- the reaction CHCHCHCCHCH* → CHCHCCH* + C2H2* on Ru(10-11): optB88-vdW//rev-vdW-DF2 (remark: the same calculation in rev-vdW-DF2 missed its lab check) activation energy from the adsorbed reactant 0.67 eV
- reaction Mo(CH3NCH2)(N(CH3)2)* → Mo(N(CH3)2)* + CH3NCH2* on Mo(321): RPBE//rev-vdW-DF2 activation energy from the adsorbed reactant 0.67 eV